Simulation summary

Q: What does r2SCAN give for Mg3ZnO4 (Pm-3m, #221)?
A: The formation energy per atom is -2.6 eV/atom.

Task: estimate the PBEsol result for Sc6SeS4 (C2/m, #12).
Answer: cell volume per atom 19 Å3/atom

Task: estimate the HSE06 result for In2ThO4 (P4/mmm, #123).
Answer: computed energy gap 2.3 eV

Q: What does r2SCAN give for Ca2Nd2O3N(01-15) (R-3m, #166)?
A: The surface energy γ is 1.1 J/m².

Task: estimate the phonons at Γ and the response to a field (r2SCAN+rVV10) result for Pt4Ge3SiTe4 (R3, #146) (temperature: 300, bands: hse06, carriers: holes, doping: 19).
Answer: total (electronic + ionic) dielectric constant passed to AMSET 30.6 and effective polar optical phonon energy 26 meV

Q: What does HSE06 give for GeSbTe3 (P-31m)?
A: The cell volume per atom is 35 Å3/atom.

Task: estimate the linear response in r2SCAN result for NaLiC12 (P6/mmm) (spin-orbit: if heavy).
Answer: EPC constant λ 0.37

Task: estimate the HSE06 result for Ca3V2O8 (C2/c, #15) (element: H).
Answer: average binding energy per H atom in the voids -0.15 eV, volume increase of the H-filled structure relative to the unfilled host 4.6 % and computed energy gap Eg of the hydrogen-filled host 3.15 eV

Q: What does HSE06 give for RaNbO3 (Pm-3m, #221)?
A: The density is 8.70 g/cm3 and the decomposition energy (negative if stable) is 43 meV/atom.

Task: estimate the r2SCAN result for Ti3W2O12 (Pbcn, #60).
Answer: incompressibility 62 GPa

Task: estimate the Meep, on r2SCAN with the gap of HSE06 result for Gd2Zr2O7 (Fd-3m, #227).
Answer: ER of the wire-grid polarizer (WGP) at 193 nm 12.6 dB and 193 nm transmittance as a wire-grid polarizer 26 %

Task: estimate the HSE06 result for PbSnS2 (P21/m, #11).
Answer: computed smallest direct gap 1.59 eV

Q: What does r2SCAN+rVV10 give for Tl5IBr8 (I-4, #82)?
A: The formation energy per atom is -0.7 eV/atom.

Q: What does r2SCAN give for the (110) surface of K4Tl4Al6Si6O24ClF (P23) (remark: may be polar)?
A: The surface energy γ is 1.1 J/m².

Q: What does r2SCAN, static, by perturbation theory give for AgCdBS3 (Cc, #9)?
A: The powder-averaged static SHG coefficient is 28.69 pm/V and the max. static d_eff (all polarizations parallel) is 55.00 pm/V.

Task: estimate the r2SCAN result for Na7SrMgPd (P4mm, #99).
Answer: density 1.90 g/cm3, decomposition energy (negative if stable) 71 meV/atom, cohesive energy per atom 1.60 eV/atom and density of states at the Fermi level 0.48 per eV per atom

Task: estimate the r2SCAN result for Ru4TlSb9Te3 (R3, #146).
Answer: formation energy per atom -0.3 eV/atom

Q: What does HSE06 give for LiCu5V2S8 (P-42m)?
A: The magnetic moment per atom is 0.0 μB/atom.

Q: What does r2SCAN give for BeHfO3 (R-3c)?
A: The density is 7.49 g/cm3, the decomposition energy (negative if stable) is 125 meV/atom and the cohesive energy per atom is 7.08 eV/atom.

Q: What does r2SCAN give for LuCu2InTe4 (I-4)?
A: The cell volume per atom is 31 Å3/atom.

Q: What does HSE06+D3 give for HfI2 (P63/mmc, #194)?
A: The computed smallest direct gap is 1.38 eV, the computed band gap including spin-orbit coupling is 0.67 eV, the density is 8.61 g/cm3 and the decomposition energy (negative if stable) is 10 meV/atom.

Task: estimate the r2SCAN result for Nd7Ru8O24 (Pm, #6).
Answer: formation energy per atom -2.2 eV/atom

Task: estimate the r2SCAN+rVV10 result for the (111) surface of Mg3As2 (Ia-3).
Answer: surface energy γ 0.7 J/m²

Task: estimate the r2SCAN result for CoTe(20-21) (P63/mmc, #194).
Answer: surface energy γ 0.6 J/m²